{"compound": "TiMo3N4", "space_group": "P6_3/mmc, No. 194", "method": "PBEsol", "N(E) within ~0.4 eV of EF [states/eV per atom]": 0.449}
{"compound": "TaN", "space_group": "P-6m2", "system": "W substituting for Ta, under -2.4% of biaxial strain in the (0001) plane, 1 in 18", "method": "PBE", "N(E) within ~0.4 eV of EF [states/eV per atom]": 0.072}
{"compound": "Hf2ZrC3", "space_group": "P-3m1, No. 164", "system": "substitutional W on the Zr site (W(Zr)), 1 in 4", "method": "PBE", "N(E) within ~0.4 eV of EF [states/eV per atom]": 0.200}
{"compound": "NbW3S4Se4", "space_group": "P3m1, No. 156", "method": "LDA (VWN)", "N(E) within ~0.4 eV of EF [states/eV per atom]": 0.213}
{"compound": "SnNbVS6", "space_group": "Cm", "system": "neutral S vacancy (next to 2 Sn and 1 V), 27-atom cell", "method": "r2SCAN+D3(BJ)", "N(E) within ~0.4 eV of EF [states/eV per atom]": 0.337, "spin polarization around the Fermi energy [%]": 11.62, "net μ_spin per cell [Bohr magnetons]": 4.786, "maximum spin magnetic moment on a single atom [Bohr magnetons]": 1.243}
{"compound": "TaRu3", "space_group": "Pm-3m, No. 221", "system": "substitutional vanadium on the Ta site, 1 in 8", "method": "r2SCAN", "N(E) within ~0.4 eV of EF [states/eV per atom]": 1.045}
{"compound": "MoAlSi", "space_group": "P3_212, No. 153", "method": "LAK", "N(E) within ~0.4 eV of EF [states/eV per atom]": 0.412}
{"compound": "NiAs-type NiBi(11-20) surface", "system": "8.2 Å film", "method": "PBE", "N(E) within ~0.4 eV of EF [states/eV per atom]": 0.766}
{"compound": "Si2GeSn", "space_group": "P3m1, No. 156", "method": "LDA", "N(E) within ~0.4 eV of EF [states/eV per atom]": 0.071}
{"compound": "NaAgSc2Te4", "space_group": "P4/mmm, No. 123", "system": "substitutional I on the Te site (I(Te)) (next to 2 Ag and 4 Sc), 1 in 16", "method": "r2SCAN", "N(E) within ~0.4 eV of EF [states/eV per atom]": 0.261}
{"compound": "W3Ge2Si4", "space_group": "C2/m, No. 12", "method": "rev-vdW-DF2", "N(E) within ~0.4 eV of EF [states/eV per atom]": 0.186}
{"compound": "3R-CaSi2", "system": "substitutional Sb on the Si site (Sb(Si)), under -1.2% of biaxial strain in the (0001) plane, 6.25% Sb", "method": "r2SCAN", "N(E) within ~0.4 eV of EF [states/eV per atom]": 0.246}
{"compound": "Rh3Pb2S2", "space_group": "R-3m", "method": "PBEsol", "N(E) within ~0.4 eV of EF [states/eV per atom]": 0.500}
{"compound": "V2SbTeS", "space_group": "P2_1/m, No. 11", "system": "substitutional Fe on the vanadium site (Fe(V)) (6-fold site), 25% Fe", "method": "PBEsol", "N(E) within ~0.4 eV of EF [states/eV per atom]": 0.676, "spin polarization around the Fermi energy [%]": -2.39}
{"compound": "TaNb2MoAs8", "space_group": "Cm, No. 8", "system": "substitutional Al on the As site (Al(As)) (next to 3 Nb and 2 Ta), 6.25% Al", "method": "PBE", "N(E) within ~0.4 eV of EF [states/eV per atom]": 0.308}
{"compound": "PtNi3Si4", "space_group": "R3, No. 146", "system": "substitutional Al on the Si site (Al(Si)) (next to 6 Ni, 1 Pt and 6 Si), 25% Al", "method": "revTPSS", "N(E) within ~0.4 eV of EF [states/eV per atom]": 0.279}
{"compound": "TiNb2TaC4", "space_group": "P2/m, No. 10", "system": "substitutional Hf on the Nb site (Hf(Nb)) (site 1 of 2), 12.5% Hf", "method": "r2SCAN", "N(E) within ~0.4 eV of EF [states/eV per atom]": 0.307}
{"compound": "Mn9Cu3C2N", "space_group": "P-3m1", "method": "PBE", "N(E) within ~0.4 eV of EF [states/eV per atom]": 0.955, "spin polarization around the Fermi energy [%]": -7.92, "maximum spin magnetic moment on a single atom [Bohr magnetons]": 2.002}
{"compound": "Pd", "space_group": "Fm-3m", "method": "LDA (VWN)", "remark": "doubtful", "N(E) within ~0.4 eV of EF [states/eV per atom]": 1.612}
{"compound": "MnFeCo3Ni3", "space_group": "P4mm, No. 99", "system": "substitutional Pd on the Ni site (Pd(Ni)) (next to 4 Co, 4 Fe and 4 Ni), 16.7% Pd", "method": "LDA", "N(E) within ~0.4 eV of EF [states/eV per atom]": 1.344, "spin polarization around the Fermi energy [%]": -13.22, "net μ_spin per cell [Bohr magnetons]": 22.94, "maximum spin magnetic moment on a single atom [Bohr magnetons]": 2.703}
{"compound": "Mg4SnPbP4", "space_group": "I-42m, No. 121", "method": "PW91", "N(E) within ~0.4 eV of EF [states/eV per atom]": 0.414}
{"compound": "PdAu2Ag2Sb", "space_group": "P-4m2, No. 115", "method": "r2SCAN", "N(E) within ~0.4 eV of EF [states/eV per atom]": 0.380}
{"compound": "CoNiSi4", "space_group": "C2/m, No. 12", "method": "LDA", "N(E) within ~0.4 eV of EF [states/eV per atom]": 0.179}
{"compound": "Ni2PAs", "space_group": "P3m1, No. 156", "system": "neutral native Ni interstitial (Ni(i)), 36-atom cell", "method": "PBEsol", "N(E) within ~0.4 eV of EF [states/eV per atom]": 0.499}
{"compound": "Zr3VC4", "space_group": "Pm-3m, No. 221", "system": "substitutional Mo on the vanadium site (Mo(V)), 1 in 4", "method": "rev-vdW-DF2", "N(E) within ~0.4 eV of EF [states/eV per atom]": 0.393}
{"compound": "HfTiNbN3", "space_group": "Imm2, No. 44", "system": "neutral Nb on the Ti site (Nb(Ti)), 30-atom cell", "method": "PBEsol", "N(E) within ~0.4 eV of EF [states/eV per atom]": 0.360}
{"compound": "Ti5CoIn2N2", "space_group": "I4/mmm, No. 139", "system": "substitutional Zr on the Ti site (Zr(Ti)) (site 2 of 2), 5% Zr", "method": "WC", "remark": "not the ground state", "N(E) within ~0.4 eV of EF [states/eV per atom]": 0.947, "spin polarization around the Fermi energy [%]": -9.73, "net μ_spin per cell [Bohr magnetons]": 5.483, "maximum spin magnetic moment on a single atom [Bohr magnetons]": 0.742}
{"compound": "TiNbSi4", "space_group": "F222, No. 22", "system": "neutral Si-site vacancy (V(Si)) (10-fold site), 36-atom cell", "method": "PBE", "N(E) within ~0.4 eV of EF [states/eV per atom]": 0.347}
{"compound": "Ag3Cu2AuIn2", "space_group": "Pmm2, No. 25", "method": "r2SCAN+rVV10", "N(E) within ~0.4 eV of EF [states/eV per atom]": 0.267}
{"compound": "Nb2ZrC3", "space_group": "P-3m1", "method": "r2SCAN", "N(E) within ~0.4 eV of EF [states/eV per atom]": 0.295}
{"compound": "SrRuO3", "space_group": "Imma", "system": "F substituting for O (5-fold site), 1 in 18", "method": "WC", "N(E) within ~0.4 eV of EF [states/eV per atom]": 0.543, "spin polarization around the Fermi energy [%]": -20.43, "net μ_spin per cell [Bohr magnetons]": 9.8, "maximum spin magnetic moment on a single atom [Bohr magnetons]": 1.198}
{"compound": "TiMoS2Se2", "space_group": "P3m1, No. 156", "system": "substitutional Sb on the Se site (Sb(Se)) (next to 3 Ti), 1 in 8", "method": "r2SCAN+D3(BJ)", "N(E) within ~0.4 eV of EF [states/eV per atom]": 0.309}